Calculated properties

MACE-MPA-0 (machine-learned potential) predicts that ScNbO4 in Pmn2_1 has a bulk modulus of 103 GPa.